First-principles data

formula; symmetry; theory; valence-band-edge valley splitting calculated with HSE06 [meV]; HSE06 lowest direct band gap minus fundamental band gap, both including spin–orbit coupling [eV]
tetragonal MgInAlTe4; #82; HSE06 with spin-orbit coupling; 0.000; 0.18